Computed values

* monoclinic indium monoselenide, hole carriers: HSE06+SOC highest power factor over relaxation time (with a coefficient of at least 100 microvolt per K, 300 K) 6.6 ×10¹⁰ W/(m K² s), highest power factor over relaxation time (with a coefficient of at least 100 microvolt per K, 600 K) 25 ×10¹⁰ W/(m K² s)